First-principles data

crystal	symmetry	functional	result
orthorhombic Sn2GeS3	Pmn2_1, #31	r2SCAN+rVV10	volumetric mass density 4.80 g/cc; E_coh per atom 3.78 eV/atom
GaCrMo2O8	Immm	r²SCAN	bulk modulus B0 239 GPa